At the optB88-vdW level, a 2D form of ZrSnS₄ (space group P2/m) (number of layers: 2) (remark: doubtful: the gap is so narrow that the bands may be crossed or inverted) shows a computed electronic band gap of 0.13 eV.